{"compound": "hafnium tin oxide (HfSnO4)", "space_group": "P-4m2", "method": "PW91", "formation enthalpy [eV atom⁻¹]": -2.5}
{"compound": "strontium magnesium cadmium hydride (SrMg2CdH8)", "space_group": "P-3m1", "method": "DFT-PBE", "remark": "doubtful", "theoretical density [g cm⁻³]": 2.864, "cell length a [angstrom]": 5.204, "length of lattice vector c [angstrom]": 6.345}
{"compound": "Al3AsSb2", "space_group": "P3m1", "method": "DFT-PBEsol", "theoretical density [g cm⁻³]": 4.072, "mean distance to the closest neighbouring atom [angstrom]": 2.564, "cell length a [angstrom]": 4.248, "length of lattice vector c [angstrom]": 10.42, "avg. NN distance at the Al site (4 neighbors) [angstrom]": 2.604}
{"compound": "lead zirconium oxide (PbZrO3)", "space_group": "Pnma", "method": "DFT-PBE", "ΔE relative to Amm2 [meV atom⁻¹]": 5.37}
{"compound": "MgSiAs2O8", "space_group": "Amm2", "system": "+2% strain along the [010] axis, no transverse cell relaxation", "method": "DFT-r2SCAN", "calculated smallest direct gap [eV]": 2.822}
{"compound": "thulium cobalt boride (TmCo12B6)", "space_group": "R-3m", "method": "DFT-PBE", "cell length a [angstrom]": 9.365, "length of lattice vector c [angstrom]": 7.380, "measured": "a = 9.435, c = 7.417 Å (SrNi12B6 type, 298 K)"}
{"compound": "Cu2ZnGeTe4", "space_group": "I-42m", "system": "+1.5% uniaxial strain along [001]", "method": "PET-OMat-S (machine-learned potential)", "remark": "without LO-TO splitting", "ω_max(Γ) [cm⁻¹]": 212}
{"compound": "SnSiO4", "space_group": "Cmmm", "system": "(010) biaxial strain, ε = +1.5%", "method": "DFT-PBEsol", "volume per atom [Å^3/atom]": 10}
{"compound": "lead tin chloride (PbSnCl6)", "space_group": "Pmma", "method": "DFT (LDA)", "remark": "doubtful", "density of states N(E) averaged over approximately EF ± 0.4 eV [states/eV per atom]": 0.600}
{"compound": "LiNbO3-type ZnTiO3", "space_group": "R3c", "method": "GW (G0W0 from PBE)", "calculated smallest direct gap [eV]": 4.670, "measured": "ZnTiO3 (R-3): band gap 3.1 eV"}
{"compound": "CdI2-type MgI2", "system": "(0001) biaxial strain, ε = -1.2%", "method": "vdW-DF2", "remark": "without LO-TO splitting", "ω_max(Γ) [cm⁻¹]": 258}
{"compound": "zirconium chloride (ZrCl3)", "space_group": "P6_3/mcm", "method": "r²SCAN+rVV10", "remark": "doubtful", "density of states N(E) averaged over approximately EF ± 0.2 eV [states/eV per atom]": 0.288}